Simulation summary

formula, symmetry, method, remark, formation energy [eV/atom]
HfNb3O8, Immm, DFT (PBE), doubtful: it includes the strain energy of another functional's geometry, -2.7